* Ta4VMo (I4/mmm): N12 atomic volume 16.5 Å³ per atom